Calculated properties

compound  system  theory  remark  result
rutile-type TiO2 with 7 Ge substituted for Ti per 8 formula units  one quasi-random cell, stress-free, space group Immm  r²SCAN+rVV10  not checked against measurements  normalised weight w_O at the valence band edge 1; CBM Ti fraction 0.80; CBM Ge fraction 0.13; CBM O fraction 0.07
amorphous Ta2O5 with 4.7 OH/nm²  H2 adsorbed on a full inhibitor layer of acetylacetone (enol) (bound by Hacac + OH* → C5H7O2* + H2O; 3.1 per nm²), surface cell area 1.27 nm²  transition-state theory on optB88-vdW//r²SCAN+rVV10  r2SCAN+rVV10 missed its lab check on layers' densities and losses; one patch of a glass that a learned potential made; the slab has a lower form  activation energy of non-dissociative desorption at 250 °C (Arrhenius) 0.04 eV; log10 of the rate coefficient for molecular desorption in s⁻¹ at 150 °C 12.0; log10 of the rate coefficient for molecular desorption in s⁻¹ at 250 °C 12.1; log10 of the rate coefficient for molecular desorption in s⁻¹ at 350 °C 12.2; log10 of the rate coefficient for molecular desorption in s⁻¹ at 450 °C 12.2
amorphous SiO2 with 4.1 OH/nm²  reaction O-H* + SiH3Me → O-SiH2Me* + H2 (SiH3Me = methylsilane), surface cell area 1.45 nm²  r²SCAN+rVV10  one patch of a glass that a learned potential made; the slab has a lower form  H-H separation at the saddle point (bond formed in the reaction) 1.03 Å; Si–O separation at the saddle point for the bond that forms 1.84 Å; H–O separation at the saddle point for the bond that forms 1.43 Å; shorter of the two scissile oxygen–hydrogen bond distances at the transition state 1.06 Å; oxygen–hydrogen distance in the transition state for the longer of the two such bonds broken in the reaction 1.18 Å; Si–H separation at the saddle point for the bond that breaks 1.72 Å
H/Si(100)-(2×1) with H-Si-Si-H dimers  etch step (*Si)2(*SiH)Si(CH3) + H2O(g) → (*Si)2Si(CH3)(OH) + *SiH2 (H2O breaking the Si-Si dimer bond), cell area 1.18 nm²  transition-state theory on HSE06-D3(BJ)//r²SCAN+rVV10  r2SCAN+rVV10 missed its lab check on barriers  log base 10 of the number of barrier crossings per second per open site from the gas at 25 °C and 1 Torr -21.5; log base 10 of the number of barrier crossings per second per open site from the gas at 250 °C and 1 Torr -11.4; log base 10 of the number of barrier crossings per second per open site from the gas at 600 °C and 1 Torr -5.9; log10 of the rate constant in s⁻¹ for reaction from the adsorbed state at 25 °C -15.3; log10 of the rate constant in s⁻¹ for reaction from the adsorbed state at 250 °C -4.3